Calculated properties

## hydroxylated monoclinic HfO2(-111) surface (2.3 terminal OH/nm², 2.3 bridging OH/nm²), surface O atom (bonded to 3 Hf, and to Cl of the adsorbate; 1.1 Å below the adsorbate-free surface's top heavy atom) beside intact adsorbed ClF3, surface coverage 0.76 nm⁻²
r²SCAN+rVV10 results
remark: partly dissociated, with a bond stretched by over 18%; at best metastable, as a reacted form is lower
shortest bond length O-Hf: 2.24 Å
longest bond length O-Hf: 2.37 Å
bond length O-Cl (to the adsorbate): 1.85 Å